Within PBEsol on rescaled r2SCAN geometries, a freestanding (100) thin film (t = 3.04 nm) of Rh (space group Fm-3m, cubic) (16-layer slab) is found to have a g(E$_{F}$), electronic density of states per atom at the Fermi level of 1.36 states/(eV atom).
Within DFT (r2SCAN), a free-standing 1.43 nm thick (100) film of Cu (space group Fm-3m) (8 atomic layers) is found to have a g(E$_{F}$), electronic density of states per atom at the Fermi level of 0.286 states/(eV atom).
O atoms dispersed at random in the lattice interstices of Pd$_{2}$Si (space group P-62m, hexagonal) (3.2 defects per 100 lattice sites) was studied in DFT-PBEsol (remark: many defects may have changed form on relaxing; a cell changed shape, which a film might not allow), where its g(E$_{F}$), electronic density of states per atom at the Fermi level equals 0.24 states/(eV atom).
A free-standing 0.76 nm diameter [100] nanowire of W (space group Im-3m) (9 atoms per repeat) was studied in RPBE on rescaled r2SCAN geometries, where its g(E$_{F}$), electronic density of states per atom at the Fermi level equals 1.12 states/(eV atom).
Within r2SCAN on PBEsol geometries, randomly placed interstitial H atoms in NiSi (space group Pnma) (6.2 per 100 lattice sites) is found to have a g(E$_{F}$), electronic density of states per atom at the Fermi level of 0.28 states/(eV atom).
Within DFT (r2SCAN), a freestanding (110) thin film (t = 3.05 nm) of NiSi$_{2}$ (space group Fm-3m, cubic) (16-layer slab) is found to have a g(E$_{F}$), electronic density of states per atom at the Fermi level of 0.254 states/(eV atom).
Randomly located titanium vacancy defects (V_Ti) in AlTi (space group P4/mmm, tetragonal) (5.9 defects per 100 lattice sites, i.e. 12% of the Ti sublattice) was studied in LDA on PBEsol geometries (remark: a cell changed shape, which a film might not allow), where its g(E$_{F}$), electronic density of states per atom at the Fermi level equals 0.90 states/(eV atom).
Within PBEsol on rescaled r2SCAN geometries, a free-standing 0.71 nm thick (111) film of Al3Sc (space group Pm-3m) (3 atomic layers, with 3.5 Cl atoms/nm² adsorbed in an ordered layer on the top face) is found to have a N(E$_{F}$) per atom of the conductor of 0.527 states/(eV atom).
A freestanding (001) thin film (t = 1.19 nm) of PtSi (space group Pnma, orthorhombic) (16-atomic-layer slab, Si-terminated on both sides, unrelaxed spacing of 0.66 Å to the subsurface Pt layer) was studied in RPBE on rescaled r2SCAN geometries, where its g(E$_{F}$), electronic density of states per atom at the Fermi level equals 0.251 states/(eV atom).
A free-standing 0.73 nm thick (100) film of PtAl (space group P213) (6 atomic layers, both faces Al/Pt-terminated and cut 0.92 Å above the next Al/Pt layer) was studied in RPBE on rescaled r2SCAN geometries, where its g(E$_{F}$), electronic density of states per atom at the Fermi level equals 0.366 states/(eV atom).
Within RPBE on rescaled r2SCAN geometries, a free-standing wire, 0.44 nm across and running along [111], of Ir (space group Fm-3m, cubic) (7 atoms/cell) is found to have a broadened density of states at the Fermi level (E$_{F}$ in the band gap) of 0.466 states/(eV atom).
Within PBEsol on rescaled r2SCAN geometries, a free-standing 1.04 nm thick (100) film of RuAl (space group Pm-3m) (7 atomic layers, both faces Al-terminated, with 5.6 F atoms/nm² adsorbed in an ordered layer on the top face) is found to have a N(E$_{F}$) per atom of the conductor of 0.667 states/(eV atom).
Within r2SCAN on PBEsol geometries, random substitution of aluminum by copper in AlIr (space group Pm-3m, cubic) (6.1 defects per 100 lattice sites, i.e. 12% of the Al sublattice) is found to have a g(E$_{F}$), electronic density of states per atom at the Fermi level of 0.15 states/(eV atom).
Within PBEsol on rescaled r2SCAN geometries, a freestanding (100) thin film (t = 1.24 nm) of CoSi$_{2}$ (space group Fm-3m, cubic) (ordered array of 7.1 hydrogen adatoms per nm² on the upper face of 9 atomic layers ending in silicon on both sides) is found to have a N(E$_{F}$) per atom of the conductor of 0.382 states/(eV atom).
Randomly located rhenium vacancy defects (V_Re) in AlRe$_{2}$ (space group I4/mmm, tetragonal) (6.2 defects per 100 lattice sites, i.e. 9% of the Re sublattice) was studied in r2SCAN on PBEsol geometries, where its g(E$_{F}$), electronic density of states per atom at the Fermi level equals 0.48 states/(eV atom).
Within DFT (r2SCAN), a free-standing 1.18 nm thick (001) film of NbAs (space group I41md) (8 atomic layers, unlike faces with the top one Nb-terminated, with 8.3 O atoms/nm² adsorbed in an ordered layer on the top face) is found to have a N(E$_{F}$) per atom of the conductor of 0.274 states/(eV atom).
H atoms dispersed at random in the lattice interstices of Al (space group Fm-3m, cubic) (5.8 defects per 100 lattice sites) was studied in DFT-PBEsol, where its g(E$_{F}$), electronic density of states per atom at the Fermi level equals 0.38 states/(eV atom).
A free-standing 0.61 nm diameter [2-1-10] nanowire of TaN (space group P-6m2) (8 atoms per repeat, as Ta4N4) was studied in DFT (r2SCAN) (remark: magnetic here, unlike the bulk, perhaps spuriously), where its g(E$_{F}$), electronic density of states per atom at the Fermi level equals 0.325 states/(eV atom).
A freestanding (100) thin film (t = 1.37 nm) of NZr (space group Fm-3m, cubic) (6-layer slab) was studied in RPBE on rescaled r2SCAN geometries, where its g(E$_{F}$), electronic density of states per atom at the Fermi level equals 0.285 states/(eV atom).
A freestanding (110) thin film (t = 3.05 nm) of Ag (space group Fm-3m, cubic) (21-layer slab) was studied in PBEsol + non-self-consistent spin-orbit coupling on rescaled r2SCAN geometries, where its g(E$_{F}$), electronic density of states per atom at the Fermi level equals 0.289 states/(eV atom).
A freestanding (010) thin film (t = 1.24 nm) of Si$_{2}$Ti (space group Fddd, orthorhombic) (cell axes a, b, c in order of increasing length, atomic layers: 18, termination: Si on both faces, unrelaxed outermost Si–Ti interlayer spacing: 0.72 Å) was studied in PBEsol on rescaled r2SCAN geometries, where its g(E$_{F}$), electronic density of states per atom at the Fermi level equals 0.482 states/(eV atom).
Within DFT-PBEsol, a free-standing wire, 0.98 nm across and running along [2-1-10], of Co (space group P6$_{3}$/mmc, hexagonal) (18 atoms/cell) (remark: a lower magnetic state may have been missed) is found to have a g(E$_{F}$), electronic density of states per atom at the Fermi level of 0.939 states/(eV atom).
A free-standing 0.46 nm diameter [100] nanowire of WSi2 (space group I4/mmm) (4 atoms per repeat, as W2Si2) was studied in PBEsol on rescaled r2SCAN geometries (remark: the relaxation wasn't fully converged; functionals differ widely on its moments), where its g(E$_{F}$), electronic density of states per atom at the Fermi level equals 0.724 states/(eV atom).
A free-standing wire, 0.48 nm across and running along [2-1-10], of NbSi$_{2}$ (space group P6$_{2}$22, hexagonal) (wire stoichiometry Nb$_{2}$Si$_{4}$, 6 atoms in the 1D unit cell) was studied in PBEsol on rescaled r2SCAN geometries (remark: partly reconstructed from the ideal cut), where its broadened density of states at the Fermi level (E$_{F}$ in the band gap) equals 0.131 states/(eV atom).
Within PBEsol + non-self-consistent spin-orbit coupling on rescaled r2SCAN geometries, a free-standing 1.16 nm diameter [10-10] nanowire of Os (space group P63/mmc) (36 atoms per repeat) (remark: functionals differ widely on its moments) is found to have a g(E$_{F}$), electronic density of states per atom at the Fermi level of 1.30 states/(eV atom).
A free-standing wire, 0.8 nm across and running along [100], of MoSi$_{2}$ (space group I4/mmm, tetragonal) (wire stoichiometry Mo$_{4}$Si$_{8}$, 12 atoms in the 1D unit cell) was studied in RPBE on rescaled r2SCAN geometries, where its g(E$_{F}$), electronic density of states per atom at the Fermi level equals 0.804 states/(eV atom).
Within LDA on PBEsol geometries, a-Mo$_{65}$Al$_{35}$ (rapidly cooled from the liquid state) (remark: a learned potential made the glass) is found to have an electronic DOS N(ε$_{F}$) per atom of 0.65 states/(eV atom).
Within DFT-PBEsol, a free-standing wire, 1.31 nm across and running along [110], of AlCo (space group Pm-3m, cubic) (wire stoichiometry Al$_{24}$Co$_{24}$, 48 atoms in the 1D unit cell) is found to have a g(E$_{F}$), electronic density of states per atom at the Fermi level of 0.563 states/(eV atom).
A free-standing 1.1 nm thick (100) film of Mo (space group Im-3m) (7 atomic layers) was studied in PBEsol + non-self-consistent spin-orbit coupling on rescaled r2SCAN geometries (remark: functionals differ widely on its moments), where its g(E$_{F}$), electronic density of states per atom at the Fermi level equals 1.01 states/(eV atom).
Within r2SCAN on PBEsol geometries, a-Ir$_{65}$Al$_{35}$ (rapidly cooled from the liquid state) (remark: a learned potential made the glass) is found to have an electronic DOS N(ε$_{F}$) per atom of 0.60 states/(eV atom).
Within r2SCAN on PBEsol geometries, O atoms dispersed at random in the lattice interstices of Ta (space group Im-3m, cubic) (3.0 defects per 100 lattice sites) is found to have a g(E$_{F}$), electronic density of states per atom at the Fermi level of 1.1 states/(eV atom).
C atoms dispersed at random in the lattice interstices of Ru (space group P6$_{3}$/mmc, hexagonal) (12.0 defects per 100 lattice sites) was studied in LDA on PBEsol geometries, where its g(E$_{F}$), electronic density of states per atom at the Fermi level equals 0.88 states/(eV atom).